First-principles data

With r2SCAN meta-GGA, we obtain for Rb3NaIr2O8 (space group C2/m) a field gradient Vzz (Ir) of -11.8 ×10²¹ V/m² and a field gradient's asymmetry (Ir) of 0.66.
With r2SCAN+rVV10 with HSE06 band edges, we obtain for 1L-BiITe/1L-SnSe2 an electron barrier from the lower sheet into the upper of 0.241 eV.